At the the study of a defect in HSE06 (with r²SCAN's lattice and size correction) level, the point defect K$_{\mathrm{Y}}$ in monoclinic Ba$_{2}$O$_{5}$Y$_{2}$ (C2/m) shows an acceptor transition level of the defect above the valence band maximum (HSE06) of 0.77 eV and a distance of the deepest charge transition level from the closer band edge, calculated with HSE06 of 1.33 eV.
At the r²SCAN+rVV10 level, the neutral point defect V$_{\mathrm{Cu}}$ in monoclinic Cu$_{2}$In$_{2}$STe$_{3}$ (C2) (Cu-rich regime) shows an E$_{form}$ of 0.2 eV.
According to DFT (r2SCAN), tetragonal Al$_{2}$CoNi (P4/mmm) has a magnetization M of 0.2 μB per atom.
According to r²SCAN+rVV10, the neutral point defect V$_{\mathrm{As}}$ in ruarsite (AsRuS) (As-rich regime) has an E$_{form}$ of 3.5 eV.
In the lab, BaMnO4 (Pnma) shows a density of 4.85 g/cm³. At the r²SCANh level, barite-type BaMnO$_{4}$ shows a calculated smallest direct band-gap energy E$_{g}$,dir of 1.29 eV, a calculated band gap including spin-orbit coupling of 1.23 eV, a density of 4.68 g/cc and a decomposition energy (negative if stable) of 89 meV atom⁻¹.
At the r²SCAN+D4 level, the (001) surface plane of monoclinic CI$_{3}$Th$_{2}$ (C2/m) shows a surface formation energy of 0.1 J m-2.
According to DFT (r2SCAN), the (11-22) surface of Zr3O (P6322) has a surface formation energy of 2.0 J m-2.
At the DFT (r2SCAN) level, the (100) surface plane of NaCl-type DySe shows a vacuum work function of 2.7 eV.
According to DFT (r2SCAN), the (110) surface of Hf3CS3 (I4132) has a surface formation energy of 0.9 J m-2.
According to r²SCAN, against HSE06's band edges, the point defect Cu$_{\mathrm{i}}$ in orthorhombic Al$_{2}$HfO$_{5}$ (Cmcm) has a donor level below the CBM of 1.78 eV, an ionization energy of the deepest defect level, measured from the nearer band edge of 2.59 eV and an acceptor charge transition level referenced to the VBM of 5.03 eV.
According to the study of adsorption in HSE06+D4 (starting from r²SCAN+rVV10's structures), the (001) surface plane of tetragonal INTh (P4/nmm) has a H adsorption energy (HSE06+D4) of 2.10 eV.
According to r²SCAN+rVV10, orthorhombic La$_{2}$O$_{5}$Sr$_{2}$ (Cmce) has a magnetization M of 0.0 μB per atom.
At the DFT (r2SCAN) level, orthorhombic Co$_{6}$Fe$_{3}$GeMn$_{2}$ (Immm) shows a mean formation energy of a set of vacancies of 1.75 eV.
According to hybrid DFT (HSE06), trigonal O$_{6}$SnSrTe (P312) has a magnetization M of 0.0 μB per atom.
According to DFT (r2SCAN), tetragonal Ge$_{4}$Mn$_{4}$ThY (P4/mmm) has a mean formation energy of a set of vacancies of 1.27 eV.
According to r²SCAN+U, monoclinic Ba$_{3}$Cr$_{4}$O$_{32}$P$_{8}$Sr (C2/m) (remark: the magnetic order is undecided) has a magnetization M of 0.2 μB per atom.
According to DFT (r2SCAN), the (100) surface of CaCu9Si2 (I41/amd) has a surface formation energy of 1.5 J m-2.
According to DFT (r2SCAN), Nb3Mo (Pm-3n) has a ΔE$_{f}$ of 0.1 eV atom⁻¹.
At the r²SCAN+U level, tetragonal Cs$_{2}$NpO$_{4}$ (I4/mmm) shows a density of 6.57 g/cc and a decomposition energy (negative if stable) of -101 meV atom⁻¹.
According to DFT (r2SCAN), Hf4AlN2 (Cmcm) has a G of 105 GPa and an elastic modulus (E) of 265 GPa.
At the r²SCAN+rVV10 level, spinel MgSc$_{2}$Se$_{4}$ shows an atomic volume of 25 Å³/atom.
At the BEEF-vdW, on RPBE's structures level, the (11-20) surface of Ti2VMo2 (R-3m) shows a H adsorption energy (BEEF-vdW) of -0.86 eV.
According to DFT (r2SCAN), monoclinic As$_{6}$NiP$_{2}$Ru$_{3}$ (P2/m) has a density of 7.51 g/cc, a decomposition energy (negative if stable) of 38 meV atom⁻¹, a cohesive energy per atom of 4.38 eV atom⁻¹ and an electronic density of states at the Fermi level N(E$_{F}$) of 0.39 per eV per atom.
At the r²SCAN+rVV10 level, tetragonal Ag$_{8}$Ga$_{4}$Sr (I4/mmm) shows a density of 8.76 g/cc, a decomposition energy (negative if stable) of 52 meV atom⁻¹, a cohesive energy per atom of 3.17 eV atom⁻¹ and an electronic density of states at the Fermi level N(E$_{F}$) of 0.26 per eV per atom.